Calculated properties

PbBiO2Cl in Cmcm by DFT-LDA => formation energy -1.50 eV per atom
hexagonal vanadium diboride by LAK => elastic constant C33 526 GPa, elastic constant C44 236 GPa, elastic constant C66 304 GPa
calcia (CaO) by HSEsol (remark: of the electrons alone, at long wavelengths) => refractive index 1.84, birefringence 0.000 [lab value: refractive index = 1.84 (lime, average index)]
Gd-211 (BaGd2CuO5) in Pnma by DFT-LDA => electronic permittivity 9.20